Simulation summary

Au3Al2 [Pnma] by r2SCAN => cell length a 12.04 Å, b lattice parameter 3.671 Å, c-axis lattice parameter 8.002 Å
La4Ni3PdZn2 [Cm] by r2SCAN => average volume per atom 21 Å3/atom
YScAg4 [P4/mmm] by PBEsol => average volume per atom 19 Å3/atom
copper cadmium oxide Cu$_{2}$CdO$_{4}$ [I4$_{1}$/a] by PBEsol => VRH shear modulus G 52.55 GPa, isotropic Young's modulus in the Voigt–Reuss–Hill (VRH) scheme 140.5 GPa, elastic stiffness constant C$_{11}$ 193.1 GPa, elastic stiffness constant C$_{12}$ 96.15 GPa
yttrium tin sulfide Y$_{5}$SnS$_{4}$ [I4/m], (110) facet, film 12.5 angstroms in thickness by PBEsol => E$_{vac}$ − E$_{F}$ 2.4 eV
radium strontium bromide RaSrBr$_{4}$ [R-3m], neutral interstitial radium (Ra$_{\mathrm{i}}$), 24-atom host supercell by DD-RSH-CAM => calculated largest E$_{g}$ near the Fermi energy 5.139 eV, calculated electronic gap between occupied and empty levels 1.051 eV, total magnetic moment per cell 2 μ_B, highest spin magnetic moment among all atomic sites 0.261 μ_B
trinickel silicide (100) [I4/mmm], film 3.5 angstroms in thickness by HSE06 => density of states within about 0.2 eV of the Fermi energy 0.447 states/eV per atom
Au-Cu-Sn compound AuCu$_{5}$Sn$_{6}$ [R-3], (11-20) facet, film 10.8 angstroms in thickness by r2SCAN => density of states within about 0.2 eV of the Fermi energy 0.405 states/eV per atom
Ra-Zn-Bi compound Ra$_{2}$ZnBi$_{2}$ [C2/c], neutral interstitial zinc (Zn$_{\mathrm{i}}$), 30-site supercell, all Δμ = 0 relative to the elemental phases by PBEsol => defect formation enthalpy ΔH$_{f}$ 0.8 eV
CoPt4 [R-3m] by PBEsol => bulk modulus K 273 GPa
niobium molybdenum selenide NbMoSe$_{4}$, neutral molybdenum vacancy (V$_{\mathrm{Mo}}$) in a sheet, 36-site supercell, all Δμ = 0 relative to the elemental phases by HSE06 (remark: doubtful: it includes the strain energy of another functional's geometry) => defect formation enthalpy ΔH$_{f}$ 4.9 eV
Ni3Fe [P63/mmc], (0001) surface, 6.0 Å film by PBEsol => net magnetization 1.2 μ_B/atom
CoPt2Al4 [R-3m] by PBEsol => average volume per atom 15 Å3/atom
ScInGaAlAs$_{4}$ [Pm] by SevenNet-l3i5 (machine-learned potential) => highest Gamma-point phonon wavenumber of the calculated cell 310.0 cm⁻¹, ΔE$_{mix}$ vs. Amm2 In$_{2}$GaAlAs$_{4}$ and Amm2 Sc$_{2}$GaAlAs$_{4}$ -16.71 meV atom⁻¹
Ti$_{2}$GaC MAX phase (11-20) [P6$_{3}$/mmc], film 7.6 angstroms in thickness by r2SCAN => density of states within about 0.2 eV of the Fermi energy 0.725 states/eV per atom
Co$_{3}$RhAs$_{4}$S$_{4}$ [R3] by HLE17 => CBM effective mass 2.19 m0
CaLa3Ti4O12 [Pm], S substituting for O (site 7 of 8), 1 in 24 by r2SCAN => energy of substitution 4.6 eV
L21 NbNi$_{2}$Sn (110), film 6.5 angstroms in thickness by PBEsol => E$_{vac}$ − E$_{F}$ 4.7 eV
CsCaSbCl$_{6}$ (11-20) [P312], film 14.0 angstroms in thickness by r2SCAN => E$_{surf}$ 0.2 J/m^2
Sr-Mg-Zn compound SrMgZn$_{2}$ [R-3m] by MACE-MPA-0 (machine-learned potential) => average volume per atom 26 Å3/atom
YZrMo4 [F-43m], neutral Mo vacancy, 24-atom cell by r2SCAN => density of states within about 0.4 eV of the Fermi energy 0.957 states/eV per atom
uranium tungsten boride UWB$_{4}$ [Cmmm], hafnium-for-uranium substitution (Hf$_{\mathrm{U}}$), site fraction 1/4 by PBEsol (remark: doubtful) => total magnetic moment per cell 0.002 μ_B, highest spin magnetic moment among all atomic sites 0.001 μ_B
La-Au compound LaAu$_{6}$ [C2/c], neutral gold vacancy (V$_{\mathrm{Au}}$) (site 1 of 3), 28-atom host supercell by r2SCAN+SOC => density of states within about 0.4 eV of the Fermi energy 0.368 states/eV per atom
gallium titanium oxide Ga$_{2}$Ti$_{2}$O$_{7}$ [P2$_{1}$/c] by HSEsol (remark: doubtful) => CBM effective mass 2.88 m0